Computed values

- α-cristobalite SiO$_2$(101) slab with 4.9 single Si–OH groups per square nanometer of surface, reaction O-SiH2(NHtBu)* + N2O → O-SiH(NHtBu)(OH)* + N2 (oxidant's insertion; following O-H* + SiH2(NHtBu)2 → O-SiH2(NHtBu)* + tBuNH2; the grafted Si is bonded to one O of the surface), in-plane supercell area of 1.63 nm²: r2SCAN+rVV10 (remark: charges from the smooth valence density) Bader charge on the reacting Si atom in the transition state 2.90 e, Bader charge on the reacting H atom in the transition state -0.39 e, Bader charge on the reacting N atom in the transition state 0.05 e, Bader charge on the reacting O atom in the transition state -0.51 e